Simulation summary

According to hybrid DFT (HSE06), PbSi$_{2}$O$_{5}$ (space group P2$_{1}$/c) has a calculated smallest direct gap of 5.27 eV and a mass density of 4.94 g cm⁻³.
According to DFT (r2SCAN), GaPt$_{2}$P (space group Pmn2$_{1}$) has a cell volume per atom of 15.7 Å3/atom.
According to DFT (r2SCAN), GaAuY$_{2}$O$_{5}$ (space group P31m) has a ΔH$_{f}$ of -2.74 eV per atom.
According to DFT (r2SCAN), the SnGa$_{4}$GeS$_{2}$ (102) surface (space group I-4) has a surface energy per unit area of 0.63 J m⁻².
At the DFT (r2SCAN) level, GaCu (space group Pnma) shows a ΔH$_{f}$ of -0.05 eV per atom.
At the r2SCAN+rVV10 level, TlGd4Al3Ta2O16 (space group Pc) (remark: the magnetic order is undecided) shows a maximum magnetic moment on an individual atom of 6.86 μB, a net magnetization of 0.26 T and a magnetic energy difference ΔE = E$_{other}$ − E$_{FM}$ (lowest-energy other order) of -3 meV per magnetic atom.
According to DFT (r2SCAN), Al$_{5}$Ag$_{2}$Zr (space group P4mm) has a mass density of 5.46 g cm⁻³, a formation energy ΔE$_{cp}$ relative to the most competing phases of 38 meV per atom, a cohesive energy of 3.92 eV per atom and a density of states at the Fermi energy of 0.38 per eV per atom.
At the hybrid DFT (HSE06) level, Cd$_{2}$PbS$_{3}$ (space group Pmn2$_{1}$) shows a calculated smallest direct gap of 2.43 eV.
According to DFT (r2SCAN), ZnY$_{2}$Se$_{4}$ (space group R-3m) has a net magnetic moment μ of 0.00 μB/atom.
According to DFT (r2SCAN), the AlGa$_{2}$InO$_{6}$ (110) surface (space group C2/c) has a surface energy per unit area of 1.13 J m⁻².
At the hybrid DFT (HSE06) level, DyTlS$_{2}$ (space group R-3m) shows a ΔH$_{f}$ of -1.65 eV per atom.
According to DFT (r2SCAN), the Be$_{3}$MgO$_{4}$ (110) surface (space group I-42m) has a surface energy per unit area of 1.39 J m⁻².
At the DFT (r2SCAN) level, Zn$_{7}$Fe$_{24}$Ti (space group Cm) shows a cell volume per atom of 12.3 Å3/atom.
According to r2SCAN+rVV10, HfAgRbTe$_{3}$ (space group Cmcm) has a mass density of 6.71 g cm⁻³, a formation energy ΔE$_{cp}$ relative to the most competing phases of 41 meV per atom and a cohesive energy of 3.90 eV per atom.
According to RPBE, the NiLaO$_{2}$ (001) surface (space group P4/mmm) has a ΔE$_{ads}$(CO) at the RPBE level of -0.74 eV.
At the DFT (r2SCAN) level, the Al$_{2}$CuRh (221) surface (space group Cmme) shows a work function Φ of 4.56 eV.